{"formula": "ZnBeTe₂", "sg": "Cm, #8", "xc": "HSE06", "theoretical band gap [eV]": 2.75}
{"formula": "WMoTeSe₃", "sg": "P6̄m2, #187", "xc": "r2SCAN+rVV10", "volume [Å³/atom]": 21.8}